Simulation summary

When O3-NaTiO2 is calculated with PBE, the magnetic moment is 0.0 μB/atom. We ran PBEsol on Ca2ErCu3 (Amm2) (remark: 4f moments left out) and found that its magnetic moment is 0.0 μB/atom. We ran r2SCAN on Cs1 Cu1 S4 Y2 (Cmcm) and found that its magnetic moment is 0.0 μB/atom. When Ca1 I1 O2 Sb1 (Cmcm) is calculated with r2SCAN, the magnetic moment is 0.0 μB/atom.